First-principles data

low quartz (SiO2), B_Si-C_O pair, charge -1, spin 1, about C1 symmetry, nucleus: O with 2 Si at 1.60 to 1.63 Å, 2.78 Å from the atom with the most spin; r2SCAN on HSE06 geometries (remark: in a test radical the isotropic part was over 25% off the all-electron value); a_iso(¹⁷O) -15.1 MHz; ¹⁷O dipolar hyperfine coupling T (A∥ = a_iso + 2T) -2.07 MHz